Computed values

PBEsol run on ordered Mg0.5Cd0.5Te (R3m), +1.5% biaxial strain in (0001), no Poisson relaxation (remark: doubtful) finished: static dielectric constant κ = 10
PBEsol run on delta-HAlO2 (Pmn21) finished: static dielectric constant κ = 12
PBE run on SnHfSi2O8 (I-4m2), under +1.5% shear between [100] and [001] finished: static dielectric constant κ = 12
PBE run on Ga2CS (R3m), under uniaxial strain of +1% in the [0001] direction (remark: doubtful) finished: static dielectric constant κ = 13
PBEsol run on Ga2InAlO6 (R3) finished: static dielectric constant κ = 14
PBE run on ordered Hf0.5Zr0.5O2 (Cmmm), under uniaxial strain of +1% in the [001] direction finished: static dielectric constant κ = 36 [experiment: Hf0.5Zr0.5O2 (alloy): static permittivity 61 (10 nm film, 1 kHz, zero bias, oxygen-deficient (0.1 s ozone dose), mixed orthorhombic/tetragonal, small-signal capacitance)]
PBEsol+D3(BJ)-ATM run on MgBr2 (P42/mnm) finished: static dielectric constant κ = 9
PBEsol run on wurtzite GaN (P63mc), +1.5% [11-20] uniaxial strain, lateral dimensions fixed finished: static dielectric constant κ = 11 [experiment: unstrained GaN (hexagonal, P63mc): static permittivity 9 (298 K)]